With r2SCAN, we obtain for hcp Pd (space group P63/mmc) an electronic DOS in a window of about ±0.4 eV centered on the Fermi energy of 1.825 states/eV per atom, a polarization-averaged intraband plasma energy of 6.765 eV, a Drude plasma frequency for light polarized along c of 6.553 eV, a product of resistivity and electron mean free path, averaged over directions of 4.291 10⁻¹⁶ Ω m², a product of resistivity and electron mean free path in the ab plane of 3.988 10⁻¹⁶ Ω m² and a ρλ product along [001] of 5.062 10⁻¹⁶ Ω m². Experiment gives Pd (Fm-3m) a plasma energy of 6.5 eV (crystalline, Drude fit).
With AM05, we obtain for Ti3W3Al2C4 (space group P3m1) an electronic DOS in a window of about ±0.4 eV centered on the Fermi energy of 0.385 states/eV per atom.
Calculations on Y6N3S2O (space group C2/m) with PBEsol yield an electronic DOS in a window of about ±0.4 eV centered on the Fermi energy of 0.267 states/eV per atom, a G_H of 88.42 GPa, a polycrystalline Young's modulus (Hill) of 218.3 GPa, a Voigt-Reuss-Hill Poisson ratio ν_VRH of 0.234, a longitudinal sound velocity v_l (polycrystalline) of 6.733 km s⁻¹ and a polycrystalline transverse sound velocity of 3.966 km s⁻¹.
With BEEF-vdW, we obtain for Sc4Fe3RuIn4 (space group Imm2) an electronic DOS in a window of about ±0.4 eV centered on the Fermi energy of 0.754 states/eV per atom, a spin polarization near the Fermi level of -38.66 % and a highest spin magnetic moment among all atomic sites of 1.685 μ_B.
With PBEsol, we obtain for Y6SbAs3Se2 (space group C2) an electronic DOS in a window of about ±0.4 eV centered on the Fermi energy of 0.289 states/eV per atom.
With optPBE-vdW, we obtain for Al4N2PAs (space group Cm) an electronic DOS in a window of about ±0.4 eV centered on the Fermi energy of 0.098 states/eV per atom.
With MS-PBEl, we obtain for Hf2TiZr6Ag3 (space group Cmmm) (+1.5% biaxial strain in the (001) plane) an electronic DOS in a window of about ±0.4 eV centered on the Fermi energy of 0.871 states/eV per atom.
With PBEsol, we obtain for TaNbPd (space group P4/nmm) an electronic DOS in a window of about ±0.4 eV centered on the Fermi energy of 0.757 states/eV per atom.
Calculations on WPt2Co (space group Cmmm) with r2SCAN yield an electronic DOS in a window of about ±0.4 eV centered on the Fermi energy of 0.619 states/eV per atom, a spin polarization near the Fermi level of -37.73 %, a highest Γ-point phonon frequency of the simulation cell of 232.4 cm^-1 and a highest spin magnetic moment among all atomic sites of 2.208 μ_B.
With rev-vdW-DF2, we obtain for W3Ta2Mo7 (space group Immm) an electronic DOS in a window of about ±0.4 eV centered on the Fermi energy of 0.499 states/eV per atom.
Calculations on Y4BiAsO4 (space group Cmmm) with PBEsol yield an electronic DOS in a window of about ±0.4 eV centered on the Fermi energy of 0.142 states/eV per atom, a G_H of 36.54 GPa, a polycrystalline Young's modulus (Hill) of 95.00 GPa, a highest Γ-point phonon frequency of the simulation cell of 616.6 cm^-1, a Voigt-Reuss-Hill Poisson ratio ν_VRH of 0.300 and a longitudinal sound velocity v_l (polycrystalline) of 4.523 km s⁻¹.
Calculations on iron(II) carbodiimide (space group P-6m2) with AM05 yield an electronic DOS in a window of about ±0.4 eV centered on the Fermi energy of 0.487 states/eV per atom and a highest spin magnetic moment among all atomic sites of 3.281 μ_B.
With vdW-DF-cx, we obtain for half-Heusler AuCaBi an electronic DOS in a window of about ±0.4 eV centered on the Fermi energy of 0.131 states/eV per atom.
With PBEsol, we obtain for Ta2Mo3W (space group Cmmm) an electronic DOS in a window of about ±0.4 eV centered on the Fermi energy of 0.520 states/eV per atom, a G_H of 117.1 GPa, a polycrystalline Young's modulus (Hill) of 306.3 GPa, a highest Γ-point phonon frequency of the simulation cell of 250.2 cm^-1, a formation energy referenced to the Cmmm phases of Ta5W and Mo5W of -144.9 meV per atom and a Voigt-Reuss-Hill Poisson ratio ν_VRH of 0.308.
Calculations on Hf2MoTl (space group Cmmm) with AM05 yield an electronic DOS in a window of about ±0.4 eV centered on the Fermi energy of 0.577 states/eV per atom.
Calculations on CoNi3Ga4Ge4 (space group I-42m) (-2.4% [110] uniaxial strain) with HSE06 yield an electronic DOS in a window of about ±0.4 eV centered on the Fermi energy of 0.306 states/eV per atom, an E(ε) − E(0) of 4.190 meV per atom and a uniaxial stress σ (positive in tension) of -4.039 GPa.
Calculations on CaSrAu4 (space group C2/m) with HISS yield an electronic DOS in a window of about ±0.4 eV centered on the Fermi energy of 0.275 states/eV per atom.
With r2SCAN, we obtain for Sc4Zr3TiIn4 (space group C2/m) an electronic DOS in a window of about ±0.4 eV centered on the Fermi energy of 0.652 states/eV per atom, a spin polarization near the Fermi level of 17.27 %, a highest Γ-point phonon frequency of the simulation cell of 235.9 cm^-1 and a highest spin magnetic moment among all atomic sites of 1.703 μ_B.
Calculations on TiAlN2 (space group P4/mmm) with TASK yield an electronic DOS in a window of about ±0.4 eV centered on the Fermi energy of 0.248 states/eV per atom.
Calculations on TaNb3S8 (space group R3m) with r2SCAN+D3(BJ) yield an electronic DOS in a window of about ±0.4 eV centered on the Fermi energy of 0.606 states/eV per atom.
Calculations on cubic strontium ferrate(IV) with HSE06 yield an electronic DOS in a window of about ±0.4 eV centered on the Fermi energy of 0.078 states/eV per atom, a spin polarization near the Fermi level of 98.75 % and a highest spin magnetic moment among all atomic sites of 3.638 μ_B. As measured, SrFeO3 (Pm-3m) has an ordered moment of 2.7 μB (cubic perovskite, for Fe, 77 K, stoichiometric, helical order).
With WC, we obtain for Ti3Zn2Cd (space group Cmmm) an electronic DOS in a window of about ±0.4 eV centered on the Fermi energy of 0.983 states/eV per atom, a spin polarization near the Fermi level of -9.29 % and a highest spin magnetic moment among all atomic sites of 0.451 μ_B.
Calculations on Cu2HgSnSe2STe (space group Cm) with PBEsol yield an electronic DOS in a window of about ±0.4 eV centered on the Fermi energy of 0.153 states/eV per atom, a G_H of 21.33 GPa, a polycrystalline Young's modulus (Hill) of 57.40 GPa, a highest Γ-point phonon frequency of the simulation cell of 301.7 cm^-1, a formation energy referenced to the Cm phases of Cu2HgSnSe3Te and Cu2HgSnS3Te of -4.596 meV per atom and a Voigt-Reuss-Hill Poisson ratio ν_VRH of 0.345.
With GFN1-xTB (tight binding), we obtain for NbWS4 (space group P2/m) an electronic DOS in a window of about ±0.4 eV centered on the Fermi energy of 0.659 states/eV per atom and a highest Γ-point phonon frequency of the simulation cell of 392.9 cm^-1.
With PBEsol, we obtain for SrTaP2O8 (space group C2/m) (-2% (001) biaxial strain) an electronic DOS in a window of about ±0.4 eV centered on the Fermi energy of 0.401 states/eV per atom, an E(ε) − E(0) of 3.072 meV per atom and an average in-plane stress (σ_xx + σ_yy)/2 (tensile > 0) of -1.884 GPa.
With r2SCAN+SOC, we obtain for MgPt2Zn3 (space group Cmmm) an electronic DOS in a window of about ±0.4 eV centered on the Fermi energy of 0.303 states/eV per atom.
With GAM, we obtain for Pt3Au6ZnHg2 (space group Cmm2) (+1% (100) biaxial strain) an electronic DOS in a window of about ±0.4 eV centered on the Fermi energy of 0.336 states/eV per atom, an E(ε) − E(0) of 0.877 meV per atom and an average in-plane stress (σ_xx + σ_yy)/2 (tensile > 0) of 0.880 GPa.
Calculations on Ti3PtS3Se5 (space group P3m1) with vdW-DF2 yield an electronic DOS in a window of about ±0.4 eV centered on the Fermi energy of 0.412 states/eV per atom.
With r2SCAN, we obtain for Hf2Ta3VC6 (space group P3m1) an electronic DOS in a window of about ±0.4 eV centered on the Fermi energy of 0.291 states/eV per atom.
With HSE12s, we obtain for Pd2Ni4ZnCd5 (space group I4/mmm) an electronic DOS in a window of about ±0.4 eV centered on the Fermi energy of 0.281 states/eV per atom.
With LDA, we obtain for Hf4VS6Se4 (space group P3m1) (constrained to the Hf4ZrS6Se4 lattice) an electronic DOS in a window of about ±0.4 eV centered on the Fermi energy of 0.243 states/eV per atom, a spin polarization near the Fermi level of 66.63 % and a highest spin magnetic moment among all atomic sites of 1.201 μ_B.
With LDA+SOC, we obtain for Mg4IrMn (space group I422) an electronic DOS in a window of about ±0.4 eV centered on the Fermi energy of 0.810 states/eV per atom, a highest spin magnetic moment among all atomic sites of 3.358 μ_B and a maximum on-site orbital magnetic moment (absolute value) of 0.037 μ_B.